Formula	Space group	System	Theory	Remark	Result
amorphous InGaZnO4 quenched at 270 K/ps	-	O atom (bonded to 2 In and 1 Zn; 3.68 Å from the defect) at interstitial H (charge +1; as a hydroxyl; nearest metals Ga at 2.4 Å, In at 2.6 Å, In at 2.8 Å, Zn at 2.9 Å and Ga at 3.1 Å)	r2SCAN meta-GGA	such values missed their lab check; a learned potential made the glass	nuclear quadrupole coupling constant C_Q of ¹⁷O 5.36 MHz; asymmetry parameter η of the electric field gradient tensor 0.34
the gas-phase dissociative ionization e⁻ + GaCl2(NEtMe) → GaCl(NEtMe) + Cl⁺ + 2 e⁻	-	-	r²SCAN-D4//ωB97X-D3(BJ)	not checked against measurements	thermochemical threshold at 0 K 17.30 eV
clean TiN(100) surface	-	bis(ethylbenzene)molybdenum adsorbed on a full inhibitor layer of acetylacetone (enol) (bound by Hacac → C5H7O2* + ½ H2; 3.4 per nm²), in-plane cell area 1.78 nm², pressure of the gas 10 Pa	transition-state theory on r²SCAN+rVV10	not checked against measurements; with estimated vibrations	log10 of the fractional coverage of physisorbed or chemisorbed intact molecules in equilibrium with the gas at 250 °C, not counting reactions -8.9
Sc-doped ZnO (P63mc, 6.25% of Zn sites substituted, 2.6×10²¹ cm⁻³)	-	periodically repeated neutral dopants, lattice constants fixed at the undoped r2SCAN values, no SOC	HSE06 on r²SCAN geometries	this method missed its lab check	calculated shift in bandgap energy from the undoped to the doped crystal (host-like band edges) -0.184 eV
4H-SiC	P63mc, no. 186	vacancy on the silicon sublattice complexed with a chlorine dopant on a carbon site (VSi–ClC), 4H polytype, charge +2, spin 3/2, on the hexagonal site of Si and the quasi-cubic site of C, about Cs symmetry, nucleus: C with 4 Si at 1.88 to 1.89 Å, 2.9 Å from the atom with the most spin, mean of 3 alike	HSE06 hybrid DFT	a state with opposed spins is lower; the ground state is unsure	smallest-magnitude principal value of the ¹³C hyperfine tensor 4.30 MHz; intermediate-magnitude principal value of the ¹³C hyperfine tensor 4.39 MHz; principal ¹³C hyperfine coupling constant of largest magnitude 9.04 MHz; core polarisation term of the ¹³C isotropic HFCC -1.51 MHz
a-SiO2 functionalized with OH at 4.1 groups/nm²	-	N atom (in a molecule with no bond to the surface; bonded to 2 C and Si) of intact adsorbed SiH2(NEt2)2, adsorbate coverage of 0.69 per nm²	PBEsol ΔSCF on r²SCAN+rVV10 geometries	not checked against measurements; one small patch, and a learned potential made the glass; the surface is metastable, as it has a lower form	core-level N 1s binding-energy shift (relative to N bonded to 2 C and Si in gaseous SiH2(NEt2)2) -0.08 eV
H interstitial near the Si4O5N2–Si(001) interface	-	2.4 Å into the Si from interface 1, bonded to 2 Si at charge +1, bonded to 1 Si at charge -1	HSE06 hybrid DFT	one site in one model; shallow levels aren't counted; its depth differs with its charge	stable charge state at the Si VBM 1 e; defect charge state with the Fermi level at the Si conduction band edge -1 e
wz-ZnO:Na,Ga with 8.33% Na and 8.33% Ga as percentages of all cation sites	-	zero stress, single Zn40Na4Ga4O48 SQS, monodomain state	r2SCAN meta-GGA	not checked against measurements	e33 1.26 C/m2; e31 -0.56 C/m2; e15 -0.46 C/m2; thin-film piezoelectric stress constant e31,f (clamped) -1.24 C/m2
decomposition of adsorbed cyclo[C(CH2CH3)(SiH3)CHCHCHCH] to surface-bound ethylcyclopentadienyl and SiH3 on the ruthenium/silicon-terminated (110) face of CsCl-structured RuSi	-	-	rev-vdW-DF2	not checked against measurements	reaction energy for separately adsorbed reactants and products -0.01 eV
one antimony atom on an unsupported 1T-TiS2 monolayer with two sulfur vacancies, one on each side, at the closest possible distance	-	-	rev-vdW-DF2 on r²SCAN+rVV10 geometries	not checked against measurements; the empty opening is metastable	through-sheet diffusion barrier from where the atom lands 1.12 eV
the Σ37 (743)[-111] symmetric tilt grain boundary in bcc Mo	-	-	DFT (PBEsol)	not checked against measurements; may depend on the cell's size	work of separation 5.13 J/m²
antipolar orthorhombic (Pbca) ZrO2 with Ti on 3.12% of the cation sites	-	stress-free, one quasi-random Zr31TiO64 cell	DFT (PBEsol)	not checked against measurements	energy relative to the polar o-phase (Pca2_1) -10.1 meV per formula unit